Calculated properties

compound & space group & case & method & remark & vacancy trapping energy of interstitial iodine neglecting zero-point energy (positive when trapping is favorable) [eV] & energy released when the vacancy captures an interstitial I atom (positive if exothermic, with r²SCAN zero-point correction) [eV] \\
\hline
tantalum nitride (TaN) & P$\bar{6}$m2, no. 187 & I bound to the N vacancy, I next to 6 Ta and 8 N & RPBE on rescaled r2SCAN geometries & not checked against measurements; the small cell strains the interstitial, raising its energy; the small cell strains the trapped impurity, raising its energy & 7.68 & 7.68 \\